{"formula": "monoclinic (HI)(I₂)", "sg": "#14", "xc": "r2SCAN+rVV10", "density [g/cm^3]": 4.35, "E_coh per atom [eV atom⁻¹]": 1.62}
{"formula": "CeCuIn", "sg": "P-62m", "xc": "r2SCAN", "density [g/cm^3]": 7.77, "formation energy ΔE_cp relative to the most competing phases [meV per atom]": -10, "E_coh per atom [eV atom⁻¹]": 3.82, "density of states at the Fermi level [per eV per atom]": 0.82}
{"formula": "orthorhombic ScSbTe", "sg": "#62", "xc": "r2SCAN+rVV10", "density [g/cm^3]": 6.47, "formation energy ΔE_cp relative to the most competing phases [meV per atom]": 65, "E_coh per atom [eV atom⁻¹]": 4.16}
{"formula": "La3Ni2In3", "sg": "C2/m", "xc": "r2SCAN", "density [g/cm^3]": 7.30, "formation energy ΔE_cp relative to the most competing phases [meV per atom]": 23, "E_coh per atom [eV atom⁻¹]": 4.09, "density of states at the Fermi level [per eV per atom]": 0.61}
{"formula": "cubic BaSrInSbO₆", "sg": "#216", "xc": "r2SCAN", "density [g/cm^3]": 6.67, "formation energy ΔE_cp relative to the most competing phases [meV per atom]": 24, "E_coh per atom [eV atom⁻¹]": 4.97}
{"formula": "tetragonal PtCrSbO₆", "sg": "#102", "xc": "r2SCAN+U", "density [g/cm^3]": 7.91, "formation energy ΔE_cp relative to the most competing phases [meV per atom]": 0}
{"formula": "tetragonal TcCo₄Sn₆", "sg": "#121", "xc": "r2SCAN", "density [g/cm^3]": 8.73, "formation energy ΔE_cp relative to the most competing phases [meV per atom]": 215, "E_coh per atom [eV atom⁻¹]": 3.85, "density of states at the Fermi level [per eV per atom]": 0.30}
{"formula": "CrB-type VB", "sg": "Cmcm", "measured": "density = 5.6 g/cm³ (orthorhombic, theoretical density)", "xc": "r2SCAN", "density [g/cm^3]": 5.72, "formation energy ΔE_cp relative to the most competing phases [meV per atom]": -56, "E_coh per atom [eV atom⁻¹]": 6.35, "density of states at the Fermi level [per eV per atom]": 0.28}
{"formula": "Fe5Al8", "sg": "I-43m", "xc": "r2SCAN", "density [g/cm^3]": 4.82, "formation energy ΔE_cp relative to the most competing phases [meV per atom]": 44, "E_coh per atom [eV atom⁻¹]": 4.22, "density of states at the Fermi level [per eV per atom]": 0.39}
{"formula": "triclinic Ag₄Hg₃Sn₂Se₉", "sg": "#1", "xc": "r2SCAN+rVV10", "density [g/cm^3]": 6.79, "formation energy ΔE_cp relative to the most competing phases [meV per atom]": 28, "E_coh per atom [eV atom⁻¹]": 2.81}
{"formula": "CrB-type PrNi", "xc": "r2SCAN", "density [g/cm^3]": 7.48, "formation energy ΔE_cp relative to the most competing phases [meV per atom]": -13, "density of states at the Fermi level [per eV per atom]": 0.77}
{"formula": "SmMn2Ge2", "sg": "I4/mmm", "xc": "r2SCAN", "density [g/cm^3]": 7.24, "formation energy ΔE_cp relative to the most competing phases [meV per atom]": -108, "density of states at the Fermi level [per eV per atom]": 0.47}
{"formula": "Rb2Ba2O3", "sg": "R-3m", "xc": "r2SCAN", "density [g/cm^3]": 4.77, "formation energy ΔE_cp relative to the most competing phases [meV per atom]": 32, "E_coh per atom [eV atom⁻¹]": 4.01}
{"formula": "hexagonal HfN", "sg": "#194", "measured": "HfN (Fm-3m): cohesive energy = 371 kcal/mol; HfN (cubic, Fm-3m): density = 13.7 g/cm³ (approximate)", "xc": "r2SCAN", "density [g/cm^3]": 13.75, "E_coh per atom [eV atom⁻¹]": 7.49, "density of states at the Fermi level [per eV per atom]": 0.099}
{"formula": "HfAuGa", "sg": "P-6m2", "xc": "r2SCAN", "density [g/cm^3]": 13.60, "formation energy ΔE_cp relative to the most competing phases [meV per atom]": 12, "E_coh per atom [eV atom⁻¹]": 4.78, "density of states at the Fermi level [per eV per atom]": 0.29}
{"formula": "monoclinic HfSi₂O₆", "sg": "#15", "xc": "r2SCAN", "density [g/cm^3]": 4.82, "formation energy ΔE_cp relative to the most competing phases [meV per atom]": 50, "E_coh per atom [eV atom⁻¹]": 6.90}
{"formula": "palmierite-type Ba₃Nb₂O₈", "xc": "r2SCAN+rVV10", "density [g/cm^3]": 5.41, "formation energy ΔE_cp relative to the most competing phases [meV per atom]": 45, "E_coh per atom [eV atom⁻¹]": 6.51}
{"formula": "trigonal MnTi₂S₆", "sg": "#164", "xc": "HSE06", "density [g/cm^3]": 2.89, "formation energy ΔE_cp relative to the most competing phases [meV per atom]": 79}
{"formula": "tetragonal MgCdGe₂As₄", "sg": "#82", "xc": "r2SCAN+rVV10", "density [g/cm^3]": 4.90, "formation energy ΔE_cp relative to the most competing phases [meV per atom]": 6, "E_coh per atom [eV atom⁻¹]": 3.18}
{"formula": "orthorhombic ScPdGa", "sg": "#62", "xc": "r2SCAN", "density [g/cm^3]": 7.10, "formation energy ΔE_cp relative to the most competing phases [meV per atom]": -45, "E_coh per atom [eV atom⁻¹]": 4.55, "density of states at the Fermi level [per eV per atom]": 0.45}
{"formula": "orthorhombic MgInGaO₄", "sg": "#74", "xc": "r2SCAN", "density [g/cm^3]": 5.73, "formation energy ΔE_cp relative to the most competing phases [meV per atom]": 35}
{"formula": "Ti4Os3Be", "sg": "Im-3m", "xc": "r2SCAN", "density [g/cm^3]": 11.17, "formation energy ΔE_cp relative to the most competing phases [meV per atom]": 24, "E_coh per atom [eV atom⁻¹]": 6.48, "density of states at the Fermi level [per eV per atom]": 0.13}
{"formula": "hexagonal YV₆Sn₆", "sg": "#191", "xc": "r2SCAN", "density [g/cm^3]": 7.67, "formation energy ΔE_cp relative to the most competing phases [meV per atom]": 8, "E_coh per atom [eV atom⁻¹]": 4.24, "density of states at the Fermi level [per eV per atom]": 0.31}
{"formula": "orthorhombic Th₂AlSi₂", "sg": "#71", "xc": "r2SCAN", "density [g/cm^3]": 8.13, "formation energy ΔE_cp relative to the most competing phases [meV per atom]": -16, "E_coh per atom [eV atom⁻¹]": 5.62, "density of states at the Fermi level [per eV per atom]": 0.50}